Computed values

Q: What does ωB97M-V//r2SCAN+rVV10 give for SiHCl3 adsorbed on methylated amorphous SiO$_{2}$ with 2.8 Si-CH$_{3}$/nm² and 1.4 OH/nm² (model of SiOCH) (1.45 nm² cell) (remark: not checked against measurements; one patch of a glass that a learned potential made; the slab may have a lower form)?
A: The molecular adsorption energy (negative if bound) is -0.54 eV.

Task: estimate the optB88-vdW//r2SCAN+rVV10 result for (cyclopentadienyl)tris(dimethylamido)hafnium adsorbed on a full inhibitor layer of diethyl sulfide (bound by Et2S → C2H5S* + C2H5*; 2.7 per nm²), less one molecule per cell, on bare W(110) (1.48 nm² cell) (remark: not checked against measurements; the inhibitors move aside, over an unknown barrier).
Answer: molecular adsorption energy (negative if bound) -1.19 eV

Task: estimate the optB88-vdW//r2SCAN+rVV10 result for tricarbonyl(2,3-dimethylbutadiene)ruthenium adsorbed on Ru(0001) with O adatoms occupying 25% of the hcp hollow sites in a (2×2) array (1.01 nm² cell) (remark: not checked against measurements).
Answer: molecular adsorption energy (negative if bound) -2.82 eV

Task: estimate the HSE06-D3(BJ)//r2SCAN+rVV10 result for tetrakis(dimethylamido)hafnium adsorbed on a full inhibitor layer of hexafluoroacetylacetone (enol) (bound by Hhfac + NH2* → C5HO2F6* + NH3; 1.7 per nm²), less one molecule per cell, on a-Si$_{3}$N$_{4}$ with 4.3 NH$_{2}$/nm² and 4.3 NH/nm² (1.16 nm² cell) (remark: not checked against measurements; one patch of a glass that a learned potential made; the slab has a lower form).
Answer: molecular adsorption energy (negative if bound) -1.06 eV